## C6H6As2Cl4N2 [P-1]
r2SCAN+rVV10 results
G-modulus: 5.2 GPa
E-modulus: 13.5 GPa
Poisson's ratio (μ): 0.29
crystal density: 2.28 g/cc
K: 10.4 GPa
elastic anisotropy index Aᵁ: 2.6

## Ba3Ir2Zn7 [I4/mmm]
DFT (r2SCAN) results
11 component of the elastic stiffness tensor in Voigt notation: 139 GPa
12 component of the elastic stiffness tensor in Voigt notation: 16.6 GPa
13 component of the elastic stiffness tensor in Voigt notation: 15.7 GPa
33 component of the elastic stiffness tensor in Voigt notation: 79.2 GPa
44 component of the elastic stiffness tensor in Voigt notation: 5.1 GPa
66 component of the elastic stiffness tensor in Voigt notation: 13.2 GPa

## Ca2RhPt3Al4 [P-4m2]
DFT (r2SCAN) results
ħω_p: 4.30 eV
Fermi velocity vF (rms): 6.05 ×10⁵ m/s
ρλ: 17.2 ×10⁻¹⁶ Ω m²
ħω_p,min: 3.85 eV
ħω_p (max): 4.50 eV
product of bulk resistivity and mean free path (ρ0λ) along the optimal axis: 15.1 ×10⁻¹⁶ Ω m²

## Cs2PbIBrCl2 [I4mm]
r2SCAN+rVV10 results
average Cs Bader charge: 0.86 e
average Pb Bader charge: 1.23 e
average I Bader charge: -0.72 e
average Br Bader charge: -0.75 e
average Cl Bader charge: -0.74 e

## FeTa2S4 [P-3m1]
r2SCAN+rVV10 results
average Fe Bader charge: 0.96 e
average Ta Bader charge: 1.65 e
average S Bader charge: -1.07 e

## phospham [P212121]
r2SCAN + SOC results
VB spin splitting: 0.00 meV
SOC-induced conduction-band spin splitting: 0.00 meV

## Sc8C3Se2 [C2/m]
DFT (r2SCAN) results
magnetic moment: 0.08 μB per atom

## LiMo6Cl13 [P-1]
DFT (r2SCAN) results
r²SCAN energy gap without spin-orbit interaction: 2.79 eV

## YCoGe3 [I4mm]
DFT (r2SCAN) results
EFG tensor eigenvalue Vzz for Y: 0.27 ×10²¹ V/m²
η of the EFG at Y: 0.00
EFG tensor eigenvalue Vzz for Co: -2.66 ×10²¹ V/m²
η of the EFG at Co: 0.00
abs(CQ) for Co: 27.0 MHz
highest Co NQR frequency: 5.78 MHz

## K2MnV4O12 [P21/c]
r2SCAN+U results
compression modulus: 32 GPa

## La2Mn2Co15 [R-3m]
DFT (r2SCAN) results
magnetic moment: 1.66 μB per atom

## C14H20CuN4O12Zn [P-1]
r2SCAN+rVV10 results
μ_0M_s: 0.025 T

## Ba3PtSe2 [Immm]
r2SCAN+rVV10 results
average volume per atom: 34.7 Å^3/atom

## HfCr6P4 [P-6m2]
DFT (r2SCAN) results
total spin magnetization with SOC: 0.69 μB per formula unit

## V2Co3Ni3 [Pmmm]
DFT (r2SCAN) results
mean atoms-in-molecules (AIM) basin volume for V: 9.1 Å3
mean atoms-in-molecules (AIM) basin volume for Co: 11.5 Å3
mean atoms-in-molecules (AIM) basin volume for Ni: 11.6 Å3

## Ag3Au12Sn [P4/mmm]
DFT (r2SCAN) results
ħω_p: 6.58 eV
Fermi velocity vF (rms): 9.68 ×10⁵ m/s
ρλ: 11.6 ×10⁻¹⁶ Ω m²
ħω_p,min: 6.40 eV
ħω_p (max): 6.66 eV
product of bulk resistivity and mean free path (ρ0λ) along the optimal axis: 11.4 ×10⁻¹⁶ Ω m²

## Y3Mg2Ga [P-3m1]
DFT (r2SCAN) results
absorption cross section per unit volume of a small sphere in water from 400 to 700 nm: 16 μm²/μm³
absorption cross section per unit volume of a small sphere in water from 700 to 1350 nm: 5.1 μm²/μm³

## Cd2Si2As3P [C2]
DFT (r2SCAN) results
44 component of the elastic stiffness tensor in Voigt notation: 46.0 GPa
55 component of the elastic stiffness tensor in Voigt notation: 30.4 GPa
66 component of the elastic stiffness tensor in Voigt notation: 50.0 GPa
15 component of the elastic stiffness tensor in Voigt notation: -16.4 GPa
25 component of the elastic stiffness tensor in Voigt notation: 2.8 GPa
35 component of the elastic stiffness tensor in Voigt notation: 9.2 GPa

## CdAlBiTe [R3m]
HSE06 + SOC results
average electron effective mass: 0.02 m_e

## zinc chloroborate [R3c]
hybrid DFT (HSE06) results
computed smallest direct gap: 6.74 eV
computed Eg^SOC: 6.74 eV

## Na2UO2(P2O7) [Pna21]
r2SCAN + SOC results
VB spin splitting: 4 meV
SOC-induced conduction-band spin splitting: 0.00 meV

## NaAlSi3O8 [Pc]
DFT (r2SCAN) results
energy separation between the two highest valence bands: 0.00 eV

## Sr2Zn4GaSi3 [P-4m2]
DFT (r2SCAN) results
compression modulus: 70 GPa

## Nb2PdSe4S2 [C2/m]
r2SCAN+rVV10 results
number of electrons in occupied 4d states per Pd atom: 8.9
mean energy of the filled palladium 4d states measured from the Fermi level: -3.31 eV
number of electrons in occupied 4d states per Nb atom: 3.9
number of electrons in occupied 4p states per Se atom: 4.3
mean energy of the filled selenium 4p states measured from the Fermi level: -3.26 eV
number of electrons in occupied 3p states per S atom: 4.4

## CaMg5 [P6/mmm]
DFT (r2SCAN) results
compression modulus: 33 GPa

## LiCrBO3 [P-1]
r2SCAN+U shifted to the HSE06 gap results
absorption threshold for vertical transitions at α = 1 μm⁻¹: 3.85 eV
computed excess of the optical onset over the energy gap: 0.16 eV
absorption threshold for vertical transitions at α = 10 μm⁻¹: 6.19 eV
optical absorption coefficient for vertical transitions at a wavelength of 589 nm: 0.00 per μm
theoretical maximum power conversion efficiency of a 0.5 μm thick solar cell from direct absorption: 0.2 %

## Gd6MnSi2S14 [P3]
DFT (r2SCAN) results
conduction-band density-of-states effective mass: 2.3 m_e
conduction band effective density of states Nc at 300 K: 9e+19 cm^-3
splitting between the lowest CB and the next like-spin CB: 0.09 eV
hole effective mass mp*: 14 m_e
valence band DOS mass: 11 m_e
valence band effective density of states Nv at 300 K: 8.7e+20 cm^-3

## Cr6AlGe [Pm-3]
DFT (r2SCAN) results
Cr 3d PDOS at EF (states/eV/Cr atom): 0.47
Al 3p PDOS at EF (states/eV/Al atom): 0.12
Ge 4s PDOS at EF (states/eV/Ge atom): 0.017
Ge 4p PDOS at EF (states/eV/Ge atom): 0.090

## Fe2Rh4Ir3 [C2/m]
DFT (r2SCAN) results
enthalpy of formation: -0.10 eV per atom

## ErNiGe2 [Cmcm]
DFT (r2SCAN) results
number of electrons in occupied 4p states per Ge atom: 2.9
mean energy of the filled germanium 4p states measured from the Fermi level: -3.83 eV

## DyCu2InO4 [P-3m1]
r2SCAN shifted to the HSE06 gap results
n(0): 2.06
ε_inf: 4.23
RI at 589 nm: 2.13
Δn(λ → ∞): 0.143
Δn(589 nm): 0.180
absorption threshold for vertical transitions at α = 1 μm⁻¹: 3.08 eV

## Y3Mg3Pd2Pt [P-62m]
DFT (r2SCAN) results
colour parameter L*: 81
CIELAB red-green coordinate a*: -3
CIELAB b*: 11
CIE 1976 a,b chroma: 11